Calculated properties

r2SCAN predicts that the (100) surface of SrTiIr (P4/nmm) (8.6 Å film) has a DOS within ~0.2 eV of EF of 0.988 states/eV per atom.